bare Cu(111) versus methylated amorphous SiO2 (a model of SiOCH), with 2.8 Si-CH3 and 1.4 OH per nm², initial uptake of bis(ethylcyclopentadienyl)ruthenium after the inhibitor 2,2,6,6-tetramethyl-3,5-heptanedione (enol) (100 Pa; a full layer wherever it stays), precursor at 10 Pa by transition-state theory on rev-vdW-DF2//r²SCAN+rVV10 (no better than guessing on published processes) (remark: this method missed its lab check on sticking probabilities; first steps on ideal surfaces, not a film's selectivity; one patch of a glass that a learned potential made; the limits are for a further step that takes 1 s or no time; the slab may have a lower form; this approach missed its lab check on selectivity; uptake on Cu(111) may be too high; uptake on SiOCH may be too high) -> lower estimate of log10 of the relative uptake rate, Cu(111) vs. SiOCH, at T = 150 °C 12.1, lower estimate of log10 of the relative uptake rate, Cu(111) vs. SiOCH, at T = 250 °C 11.2, lower estimate of log10 of the relative uptake rate, Cu(111) vs. SiOCH, at T = 350 °C 8.9, upper limit of the common logarithm of the uptake rate on Cu(111) divided by that on SiOCH, 150 °C 17.2, upper limit of the common logarithm of the uptake rate on Cu(111) divided by that on SiOCH, 250 °C 13.0, upper limit of the common logarithm of the uptake rate on Cu(111) divided by that on SiOCH, 350 °C 10.4